DFT results

[r²SCAN+rVV10] free-standing (010) slab of polar orthorhombic (Pca21) HfO2 with 6 cation layers, ε_biaxial = +1.5%, bare slab, polar axis ∥ [001] (remark: not checked against measurements; it may have no barrier to the lower form; only metastable): energy relative to the most stable structure found for this film = 47 meV per cation